First-principles data

LAK on r2SCAN geometries predicts that a Ga atom (bonded to 4 O; 3.85 Å from the defect) at interstitial H (charge +1; as a hydroxyl; nearest metals Zn at 2.5 Å, Zn at 2.6 Å, Zn at 2.6 Å, Zn at 2.7 Å and Zn at 2.7 Å) in a-Ga-Zn-O (cation ratio Ga:Zn = 1:5) (remark: such values missed their lab check; a learned potential made the glass; includes a lasting rearrangement of the glass; the sign means little, as η is near 1) has a quadrupole coupling C_Q of ⁷¹Ga of 8.3 MHz.
LAK on r2SCAN geometries gives an In atom (bonded to 5 O; 3.26 Å from the defect) at an O vacancy (charge 0; the missing O was bonded to 1 In and 3 Zn; nearest metals Zn at 1.6 Å, In at 1.6 Å, Zn at 2.2 Å, Zn at 2.8 Å and In at 3.3 Å) in a-In-Zn-O (cation ratio In:Zn = 1:2) (remark: such values missed their lab check, which had only other elements; a learned potential made the glass; it may ionize in a larger cell; the sign means little, as η is near 1) a quadrupole coupling C_Q of ¹¹⁵In of -262 MHz.
HSE06-D3(BJ)//r2SCAN+rVV10 gives the reaction Ga(C2H5)2* → GaC2H5* + H* + C2H4(g) (β-hydride elimination; the group's β H atom goes to a surface Ga atom that is three or more bonds from its site) at two bonded surface atoms (Ga-H and Sb-Ga(C2H5)2) on otherwise bare GaSb(110) (1.58 nm² cell) (remark: not checked against measurements) a reaction energy (to the separated products) of 1.64 eV, a reaction energy (to the adsorbed products, before desorption) of 0.99 eV and a desorption energy of the gaseous product of 0.65 eV.
rev-vdW-DF2 gives the reaction Al(iPr-amd)(CH3)* → Al(iPr-amd)* + CH3* on Co(0001) (iPr-amd: N,N'-diisopropylacetamidinate) a Al-C distance in the transition state (breaking bond) of 2.62 Å, a magnitude of the transition state's imaginary frequency (rigid slab) of 138 cm-1, a net Bader charge on the adsorbate in the transition state of 0.62 e and a zero-point correction to the forward barrier of -0.08 eV.
r²SCAN gives an O atom (bonded to 2 In and 1 Ga; 3.69 Å from the defect) at interstitial H (charge -1; as a hydroxyl; nearest metals In at 2.5 Å, Ga at 2.6 Å, Ga at 2.6 Å, In at 3.0 Å and Ga at 3.2 Å) in a-In-Ga-O (cation ratio In:Ga = 1:5) (remark: not checked against measurements; a learned potential made the glass; metals trap two of the electrons, and in HSE06 such forms are almost never as stable as charge +1; without the cell's charged background, about 0.2 eV higher per unit of positive charge; with the core hole its sign may differ) an initial-state O 1s binding-energy shift (relative to its element's mean in the defect-free film) of -0.10 eV and an initial-state O 1s binding-energy shift (relative to the same atom without the defect) of -0.02 eV.
r²SCAN predicts that Nᵢ–V_Ni in Al₃Ni₅ in Cmmm, No. 65 (vacancy on the 4e Ni site, with the a axis shorter than b) (remark: not checked against measurements) has a formation energy relative to that of N's most stable site (extreme Ni-rich limit, where a native defect costs no energy) of 0.51 eV, a formation energy relative to that of N's most stable site (extreme Al-rich limit, where a native defect costs no energy) of 0.18 eV and a formation energy relative to that of N's most stable site (chemical potentials midway between their two extremes) of 0.34 eV.
optB88-vdW on rev-vdW-DF2 geometries gives an ordered monolayer of the amine C10H6F17N (R-NH2 → RNH2*, R = 1H,1H,2H,2H-perfluorodecyl) on clean (110) facet of NiAl (2.89 molecules per nm², 1 per cell) (remark: this kind of calculation missed its lab check; such changes were mostly too negative; noisy by about 0.05 eV) a change in work function on coating of -0.87 eV.
ωB97M-V//ωB97X-D3(BJ) predicts that the gas-phase ion-pair formation e⁻ + YH(NEtMe)2 → YH(NEtMe)⁻ + NEtMe⁺ (rearranged) + e⁻ (remark: not checked against measurements) has a thermochemical threshold energy at 0 K of 8.18 eV.
r2SCAN-D4//ωB97X-D3(BJ) predicts that the pre-abstraction complex for In(CH₃)₃ + F → In(CH₂)(CH₃)₂ + HF (gas phase) (doublet) (remark: not checked against measurements) has an enthalpy at 298 K relative to the separated reactants of -290.8 kJ/mol.
DD-PBE0 on HSE06 geometries predicts that Ge on Al's site next to Ti on Al's site in wurtzite AlN in P63mc (charge +1, spin 1/2, about Cs symmetry) has a net spin on all the Al atoms of 0.04 electrons, a net spin on all the Ge atoms of 0.01 electrons, a net spin on all the N atoms of 0.08 electrons and a net spin on all the Ti atoms of 0.87 electrons.
r2SCAN ΔSCF predicts that Sn_Hf–Ta_Hf in baddeleyite-type hafnium oxide (charge +1, atom: Ta with 7 O at 1.94 to 2.23 Å, part of the defect) (remark: such values missed their lab check, which had only other elements; the frozen core may make Ta's shifts 10 to 20% too large) has a core-level Ta 4f binding-energy shift (relative to Ta on Hf's site at charge +1) of -0.10 eV, an initial-state part of the Ta 4f shift (relative to Ta on Hf's site at charge +1) of -0.11 eV and a final-state (screening) part of the Ta 4f shift (relative to Ta on Hf's site at charge +1) of 0.01 eV.
r2SCAN+rVV10 gives monoclinic Hf₀.₅Zr₀.₅O₂ (P21/c) alloyed with Ba and Nb at 6.25% and 12.5% of the metal sites, respectively (stress-free, one quasi-random Hf13Zr13Nb4Ba2O64 cell) (remark: not checked against measurements; the monoclinic phase is strongly distorted) a shortest edge of the pseudocubic cell of 5.151 Å, a middle edge of the pseudocubic cell of 5.194 Å and a longest edge of the pseudocubic cell of 5.423 Å.
HSE06 ΔSCF on r2SCAN+rVV10 geometries predicts that an O atom (in C6H15O3Ti; bonded to H and Ti; accepting an H bond from O) of the adsorbed product of the step O-Ti(OiPr)3* + H2O → O-Ti(OH)(OiPr)2* + iPrOH (earlier: Ti(OiPr)4 binds at O-H and loses OiPr as iPrOH) on amorphous InGaZnO₄ with 6.9 OH groups/nm² (coverage 0.86 per nm²) (remark: its lab check passed, but had no case like this; one small patch, and a learned potential made the glass; the surface is metastable, as it has a lower form; the product may have lower forms) has a core-level O 1s binding energy (from the vacuum level of the adsorbate-free surface, calibrated to one measured line) of 535.94 eV and a core-level O 1s binding-energy shift (relative to the substrate's own line) of 1.40 eV.
harmonic transition-state theory on rev-vdW-DF2 predicts that the dissociation of adsorbed NH into adsorbed H and N on NH-covered Ru(101̄5) (precoverage 8.9 nm⁻²) (1.35 nm² cell) (remark: this method missed its lab check on clean surfaces' barriers; the layer rearranges into a higher form than its reference, and a lower one may exist) has a log10 of the forward rate constant in s⁻¹ (200 °C) of 5.2, a log10 of the forward rate constant in s⁻¹ (300 °C) of 6.6, a log10 of the forward rate constant in s⁻¹ (400 °C) of 7.6 and a log10 of the backward rate constant in s⁻¹ (300 °C, per site at unit coverages) of 5.6.
ωB97M-V/SMD//B3LYP-D4 with 12 explicit outer waters predicts that TiF₂(OH)₂(H₂O)₂⁻ (aq) (octahedral, doublet) has a total intrinsic atomic orbital charge on the outer waters of -0.31 e.
LAK ΔSCF on r2SCAN geometries gives an Al atom (bonded to 4 O at 1.73 to 1.98 Å; 2.1 Å from the defect's centre; 3.6 Å into the amorphous Al2O3 from the electrode's outer plane) at an O vacancy (2.1 Å into the amorphous Al2O3 from the electrode's outer plane) in a stack of metal-insulator-metal stack (amorphous Al₂O₃, TiN(001) electrodes, O excess of 5.2 atoms/nm²) (remark: atoms' shifts narrowly missed their lab check; one small model of the interface; the stack has a lower, rebuilt form; the shift's zero is unsure by a few tenths of an eV; the frozen core made Al's shifts 12% off in test molecules) a core-level Al 2p binding-energy shift (relative to the mean line 3 to 5.5 Å from the metal in the amorphous Al2O3 without the defect) of 0.85 eV.
RPBE predicts that ordered La-for-Mo substitution (1 per 16 Mo sites) in Mo (molybdenum) in Im3̄m, No. 229 (neutral Mo15La cell of symmetry Pm-3m) has a mean lattice constant a (of the host's cell) of 3.213 Å.
r2SCAN with half a core hole predicts that an O atom (neighbours Zn at 1.96 Å (which has 4 O), Zn at 1.98 Å (4 O), Zn at 2.01 Å (5 O), In at 2.13 Å (5 O)) in amorphous In-Ga-Zn oxide (In:Ga:Zn = 5:1:6) (defect-free, quenched sample 6, 1 eV broadening, energy scale calibrated to ZnO's measured peak) (remark: not checked against measurements; a learned potential made the glass) has a peak cross-section of the O K-edge absorption (1st of 3 peaks) of 1.06 Mb, a peak cross-section of the O K-edge absorption (2nd of 3 peaks) of 1.21 Mb and a peak cross-section of the O K-edge absorption (3rd of 3 peaks) of 0.47 Mb.
DD-r2SCAN gives Zr_Si–Oᵢ in low quartz (silica) (net spin 0 μB at charge 0 and 1 μB at charge -1) (remark: a lower electronic state was found; such barriers missed their lab check, and real ones can be far lower) a classical capture barrier from the configuration-coordinate curves (electron capture at charge 0) of 0.00 eV, a Marcus capture barrier (electron capture at charge 0) of 0.04 eV, a classical capture barrier from the configuration-coordinate curves (hole capture at charge -1) of 0.81 eV and a Marcus capture barrier (hole capture at charge -1) of 0.04 eV.
DD-PBE0 on HSE06 geometries gives N_O–Si_Zr in monoclinic zirconia in P2₁/c, No. 14 (charge 0, spin 1/2, on the O site with 4 Zr at a mean 2.21 Å, about C1 symmetry, nucleus: O with 1 Si at 1.65 Å and 2 Zr at 2.09 to 2.19 Å, 2.66 Å from the atom with the most spin) (remark: this charge is never the stable one) an isotropic ¹⁷O hyperfine coupling a of -6.46 MHz, an axial ¹⁷O hyperfine coupling b (A∥ = a + 2b) of -3.64 MHz, a quadrupole coupling eQVzz/h of ¹⁷O of -2.45 MHz and a net spin on the atom (in its Voronoi cell) of 0.020 electrons.
r²SCAN predicts that an O atom (bonded to 2 In and 2 Zn; to 3 In and 2 Zn without the defect; 2.59 Å from the defect) at interstitial H (charge -1; as H on metal; nearest metals In at 1.9 Å, In at 1.9 Å, In at 2.5 Å, In at 3.1 Å and In at 3.4 Å) in a-In-Zn-O (cation ratio In:Zn = 2:1) (remark: such values missed their lab check; a learned potential made the glass; the structure isn't a minimum in HSE06; usually not the lowest form at this charge; includes a lasting rearrangement of the glass) has a quadrupole coupling C_Q of ¹⁷O of 2.98 MHz and a field-gradient asymmetry η of 0.70.
TASK on r2SCAN+rVV10 geometries predicts that Sb-substituted 2H-MoTe₂ (P63/mmc, 1% of Te replaced, N_Sb = 2.6×10²⁰ cm⁻³) (bulk layered crystal, periodic array of neutral dopants, at the undoped r2SCAN+rVV10 lattice, no spin-orbit coupling) (remark: the same calculation in HSE06 missed its lab check; the mass is rough, as the band is strongly mixed; the sampled k-points may miss some valleys) has an optical effective mass of the holes of 1.14 m_e and a unscreened plasma energy of 0.561 eV.
optB86b-vdW on r2SCAN geometries gives chromium hopping between interstitial positions in TaC (tantalum carbide) in Fm3̄m, No. 225 (remark: not checked against measurements) a migration barrier (in all three dimensions) of 1.21 eV and a solution energy at the highest saddle (against bulk Cr) of 8.19 eV.
r²SCAN gives an O atom (neighbours Ga at 1.85 Å (which has 4 O), Ga at 1.88 Å (4 O), Zn at 1.97 Å (4 O); 2.4 Å from the defect) at interstitial H (charge -1; as H on metal; nearest metals Zn at 1.6 Å, Zn at 2.0 Å, Zn at 2.4 Å, Ga at 2.5 Å and Ga at 2.9 Å) in a-Ga-Zn-O (cation ratio Ga:Zn = 1:2) (remark: not checked against measurements; a learned potential made the glass; usually not the lowest form at this charge; includes a lasting rearrangement of the glass; without the cell's charged background, about 0.2 eV higher per unit of positive charge; with the core hole its sign may differ) an initial-state O 1s binding-energy shift (relative to its element's mean in the defect-free film) of -0.10 eV and an initial-state O 1s binding-energy shift (relative to the same atom without the defect) of -0.94 eV.
optB88-vdW//rev-vdW-DF2 predicts that the reaction H2O* + O* → 2 OH* on Si-terminated TaSi2(10-12) precovered with 11.8 O per nm² (1.53 nm² cell) (remark: the same calculation in rev-vdW-DF2 missed its lab check on clean surfaces' barriers; the layer has a lower arrangement that the search missed; the surface itself rearranges; the layer rearranges into a lower form than its reference; the barrier may be too low, as DFT didn't follow the whole path) has an energy of the transition state less that on the clean surface, both relative to the gas of -0.35 eV.
optB88-vdW//rev-vdW-DF2 gives the reaction Mo((CH3)3CN)2(N(CH3)2)2* → Mo(CH3C(CH2)(CH3)N)((CH3)3CN)(N(CH3)2)2* + H* on Si-terminated Mo5Si3(110) (remark: this method puts whole depositions too far uphill) a reaction energy (each species adsorbed separately) of -0.18 eV.
r²SCAN predicts that the point defect Cr_V in V₂N (divanadium nitride) in P3̄1m, No. 162 (remark: not checked against measurements) has a solution energy (against bulk Cr and bulk V) of 1.17 eV.
PBE0-D3(BJ)/SMD//B3LYP-D4 gives the aqueous cleavage of the Si-O bond of Si(OH)F2-OSiH3 (a cluster model of SiO2) by acid hydrolysis with H3O⁺ (2 further explicit waters, etchant at 1 mol/L, associative path) (remark: this method missed its lab check; probably too high, as the hydronium must stay beside the bond) a Gibbs energy of the third intermediate relative to the separated reactants (adduct, 25 °C) of 70.6 kJ/mol, a Gibbs energy of the fourth transition state relative to the separated reactants (Si-O breaks, 25 °C) of 73.2 kJ/mol and a Gibbs energy of the product complex relative to the separated reactants (25 °C) of 41.3 kJ/mol.
r2SCAN+rVV10//rev-vdW-DF2 gives the reaction SiH4* + F* → SiH3* + HF* on Si-terminated Mo3Si(110) precovered with 17.7 F per nm² (1.35 nm² cell) (remark: not checked against measurements; the surface itself rearranges; it may split as it lands; the layer rearranges into a higher form than its reference, and a lower one may exist) a reaction energy (each species adsorbed separately) of 1.61 eV.
transition-state theory on r2SCAN+rVV10 predicts that the etch step (*GeH)(*Si)2Si(OH) + HF(g) + H2O(g) → (*Si)2SiF(OH) + *GeH2 + H2O(g) (HF breaking the Si-Ge dimer bond, with H2O as the proton's relay) on Si0.5Ge0.5(100), with OH on each dimer's Si and H on its Ge, on alternate sides of the row (at the Si that starts bonded to O at 1.66, Si at 2.35, Si at 2.36 and Ge at 2.47 Å, whose 2.47 Å bond breaks, 1.22 nm² cell) (remark: this method missed its lab check on barriers; one random arrangement of the alloy) has a log10 of the rate constant of crossing the barrier in s⁻¹ (from the adsorbed state, 25 °C) of -2.8, a log10 of the rate constant of crossing the barrier in s⁻¹ (from the adsorbed state, 250 °C) of 3.0 and a log10 of the rate constant of crossing the barrier in s⁻¹ (from the adsorbed state, 600 °C) of 5.9.
r2SCAN+rVV10//rev-vdW-DF2 predicts that the reaction Si2Cl6* → 2 SiCl3* on Si-terminated NbSi2(10-12) precovered with 5.2 Br per nm² (1.53 nm² cell) (remark: the same calculation in rev-vdW-DF2 missed its lab check on clean surfaces' barriers; the barrier may be too low, as DFT didn't follow the whole path) has an energy of the transition state relative to the gas-phase reactant of 1.03 eV.
LAK on r2SCAN geometries predicts that a Ga atom (bonded to 4 O; 2.50 Å from the defect) at an O vacancy (charge 0; the missing O was bonded to 2 Ga and 1 Zn; nearest metals Zn at 1.5 Å, Ga at 1.6 Å, Ga at 2.5 Å, Zn at 3.0 Å and Ga at 3.3 Å) in amorphous Ga-Zn oxide (Ga:Zn = 1:1) (remark: such values missed their lab check; a learned potential made the glass) has a quadrupole coupling C_Q of ⁷¹Ga of 19.8 MHz.